| formula | space group | method | heat of formation [eV per atom] |
|---|---|---|---|
| TiIrO3 | R3c | DFT (PBE) | -1.61 |